DFT-r2SCAN predicts that a random alloy of Ru0.25Ni0.75Si [P213] (remark: Its Ni was calculated without spin, though such an ion may have a moment. In our three tests the state with spin was the lower, so these values may be a wrong state's) has a ⟨d_NN(Ru–Ru)⟩ of 2.88 Å, an average Ru–Ni nearest-neighbor distance of 2.81 Å, an average Ru–Si nearest-neighbor distance of 2.45 Å, a ⟨d_NN(Ni–Ni)⟩ of 2.76 Å and an average Ni–Si nearest-neighbor distance of 2.41 Å. r2SCAN+rVV10 gives a random alloy of Cu2Ge0.467Sn0.533Te3 [Imm2] an average Ge–Te nearest-neighbor distance of 2.66 Å and an average Sn–Te nearest-neighbor distance of 2.81 Å. DFT-r2SCAN predicts that a random alloy of Zn0.75Cu0.25O [P63mc] has an average Zn–O nearest-neighbor distance of 1.97 Å and an average Cu–O nearest-neighbor distance of 1.97 Å. r2SCAN+U predicts that a random alloy of CaNi0.75Fe0.25Si2O6 [C2/c] has an average Ni–O nearest-neighbor distance of 2.08 Å and an average Fe–O nearest-neighbor distance of 2.12 Å. r2SCAN+U predicts that a random alloy of FeRhO3 [R-3c] has an average Fe–O nearest-neighbor distance of 2.04 Å and an average Rh–O nearest-neighbor distance of 2.05 Å. DFT-r2SCAN predicts that a random alloy of Ti2AlC0.5N0.5 [P63/mmc] has an average Ti–C nearest-neighbor distance of 2.10 Å and an average Ti–N nearest-neighbor distance of 2.08 Å. DFT-r2SCAN gives a random alloy of Zr0.938Nb0.062O2 [P21/c] an average Zr–O nearest-neighbor distance of 2.16 Å and an average Nb–O nearest-neighbor distance of 2.13 Å. r2SCAN+rVV10 gives a random alloy of GaTe0.886Se0.114 [P63/mmc] an average Ga–Te nearest-neighbor distance of 2.66 Å and an average Ga–Se nearest-neighbor distance of 2.49 Å. r2SCAN+rVV10 predicts that a random alloy of Pb0.743Cd0.257Te [Fm-3m] (remark: The semilocal gap was 0.16 eV narrower at other k-points than at the end members' valleys, so the gap is too wide by about that) has an average Pb–Te nearest-neighbor distance of 3.23 Å and an average Cd–Te nearest-neighbor distance of 3.09 Å. DFT-r2SCAN predicts that a random alloy of Ga0.967B0.033P [P63mc] has an average Ga–P nearest-neighbor distance of 2.36 Å and an average B–P nearest-neighbor distance of 2.06 Å. DFT-r2SCAN predicts that a random alloy of TaIr1.5Co1.5 [Pm-3m] has an average Ta–Ir nearest-neighbor distance of 2.70 Å, an average Ta–Co nearest-neighbor distance of 2.66 Å, a ⟨d_NN(Ir–Ir)⟩ of 2.71 Å, an average Ir–Co nearest-neighbor distance of 2.67 Å and a ⟨d_NN(Co–Co)⟩ of 2.66 Å. DFT-r2SCAN predicts that a random alloy of Ba3V1.5Nb0.5O8 [R-3m] has an average V–O nearest-neighbor distance of 1.71 Å and an average Nb–O nearest-neighbor distance of 1.84 Å. DFT-r2SCAN predicts that a random alloy of Ni0.492Ir0.508 [Fm-3m] has a ⟨d_NN(Ni–Ni)⟩ of 2.59 Å, an average Ni–Ir nearest-neighbor distance of 2.61 Å and a ⟨d_NN(Ir–Ir)⟩ of 2.64 Å. r2SCAN+rVV10 gives a random alloy of Cd0.625Zn0.375GeAs2 [I-42d] an average Cd–As nearest-neighbor distance of 2.62 Å and an average Zn–As nearest-neighbor distance of 2.47 Å. DFT-r2SCAN gives a random alloy of Nb1.5Ti0.5AlC [P63/mmc] an average Nb–C nearest-neighbor distance of 2.18 Å and an average Ti–C nearest-neighbor distance of 2.13 Å. r2SCAN+rVV10 gives a random alloy of CdSnAs0.2P1.8 [I-42d] an average Cd–As nearest-neighbor distance of 2.63 Å, an average Cd–P nearest-neighbor distance of 2.57 Å, an average Sn–As nearest-neighbor distance of 2.59 Å and an average Sn–P nearest-neighbor distance of 2.52 Å. DFT-r2SCAN predicts that a random alloy of BN0.969As0.031 [F-43m] has an average B–N nearest-neighbor distance of 1.57 Å and an average B–As nearest-neighbor distance of 1.83 Å. DFT-r2SCAN predicts that a random alloy of Ca0.75Y0.25Mo6S8 [R-3] has an average Ca–S nearest-neighbor distance of 3.01 Å and an average Y–S nearest-neighbor distance of 2.95 Å. DFT-r2SCAN gives a random alloy of Ga0.625Fe0.375P [F-43m] an average Ga–P nearest-neighbor distance of 2.36 Å and an average Fe–P nearest-neighbor distance of 2.32 Å. DFT-r2SCAN gives a random alloy of Ca2Ga1.786Al0.214O5 [Ima2] an average Ga–O nearest-neighbor distance of 1.94 Å and an average Al–O nearest-neighbor distance of 1.90 Å. DFT-r2SCAN gives a random alloy of Ge1.5Si1.5N4 [P63/m] an average Ge–N nearest-neighbor distance of 1.83 Å and an average Si–N nearest-neighbor distance of 1.74 Å. DFT-r2SCAN predicts that a random alloy of Fe0.25Mn0.75Pt [P4/mmm] (remark: One of its two starts of the spins gave no result, and may have been far lower, so its energies are only upper limits) has a ⟨d_NN(Fe–Fe)⟩ of 2.67 Å, an average Fe–Mn nearest-neighbor distance of 2.91 Å, an average Fe–Pt nearest-neighbor distance of 2.70 Å, a ⟨d_NN(Mn–Mn)⟩ of 2.90 Å and an average Mn–Pt nearest-neighbor distance of 2.70 Å. DFT-r2SCAN predicts that a random alloy of Ca0.369Mg0.631O [Fm-3m] has an average Ca–O nearest-neighbor distance of 2.30 Å and an average Mg–O nearest-neighbor distance of 2.18 Å. DFT-r2SCAN predicts that a random alloy of ZrGe0.25Si0.75O4 [I41/a] has an average Ge–O nearest-neighbor distance of 1.76 Å and an average Si–O nearest-neighbor distance of 1.65 Å. DFT-r2SCAN gives a random alloy of BP0.631As0.369 [F-43m] an average B–P nearest-neighbor distance of 1.98 Å and an average B–As nearest-neighbor distance of 2.05 Å. DFT-r2SCAN predicts that a random alloy of Gd0.875Y0.125TaO4 [C2/c] has an average Gd–O nearest-neighbor distance of 2.40 Å and an average Y–O nearest-neighbor distance of 2.37 Å. DFT-r2SCAN gives a random alloy of Fe0.75Pb0.25Pt3 [Pm-3m] an average Fe–Pt nearest-neighbor distance of 2.76 Å and an average Pb–Pt nearest-neighbor distance of 2.86 Å. DFT-r2SCAN predicts that a random alloy of Ti0.95Hf0.05O2 [Pbca] has an average Ti–O nearest-neighbor distance of 1.96 Å and an average Hf–O nearest-neighbor distance of 2.06 Å. DFT-r2SCAN gives a random alloy of Sc0.631Y0.369N [Fm-3m] an average Sc–N nearest-neighbor distance of 2.30 Å and an average Y–N nearest-neighbor distance of 2.38 Å. DFT-r2SCAN gives a random alloy of Ga0.933B0.067N [P63mc] an average Ga–N nearest-neighbor distance of 1.94 Å and an average B–N nearest-neighbor distance of 1.67 Å. r2SCAN+rVV10 predicts that a random alloy of AgIn0.25Ga0.75Te2 [I-42d] has an average In–Te nearest-neighbor distance of 2.79 Å and an average Ga–Te nearest-neighbor distance of 2.64 Å. r2SCAN+rVV10 predicts that a random alloy of CdGeAs1.792P0.208 [I-42d] has an average Cd–As nearest-neighbor distance of 2.63 Å, an average Cd–P nearest-neighbor distance of 2.56 Å, an average Ge–As nearest-neighbor distance of 2.43 Å and an average Ge–P nearest-neighbor distance of 2.35 Å.